Calculations on SiI3CH3* dissociation into CH3* and SiI3* on Mo(110) with rev-vdW-DF2 (remark: this method missed its lab check; it probably has a faster way to split; only an estimate, as no saddle converged; a reactant or product has no intact minimum) yield an energy of the transition state relative to the gas-phase reactant of -1.11 eV. With RPBE//rev-vdW-DF2, we obtain for the reaction Ru(cod)(CO)3* → Ru(cod)(CO)2* + CO* on Ru(0001) (cod: 1,5-cyclooctadiene) (remark: the saddle is mainly another motion than the bond's breaking; the top lies below the separated reactants or products) an energy of the transition state relative to the gas-phase reactant of -1.45 eV.